DFT results

r²SCAN run on WRe [Fd-3m], (110) surface finished: specific surface energy = 3.24 J/m^2
r2SCAN+U run on rhombohedral CrMoO3 (01-12) surface [#161] finished: specific surface energy = 1.55 J/m^2
r²SCAN run on tetragonal Ba2LaTc2O6N (001) surface [#139] finished: specific surface energy = 0.53 J/m^2
r²SCAN run on trigonal Hg3Cd4Te6I2 (10-10) surface [#156] finished: specific surface energy = 0.17 J/m^2
r2SCAN+U run on monoclinic Mo2OF4 (100) surface [#9] finished: specific surface energy = 0.90 J/m^2
r²SCAN run on Ag3Ni2O6 [P63/mcm], (11-22) surface (remark: perhaps lowered by a distortion) finished: specific surface energy = 0.67 J/m^2
r2SCAN+U run on rhombohedral Fe2MoO6 (01-12) surface [#160] (remark: may be polar) finished: specific surface energy = 0.42 J/m^2
r²SCAN run on orthorhombic MnCoB (101) surface [#62] finished: specific surface energy = 2.38 J/m^2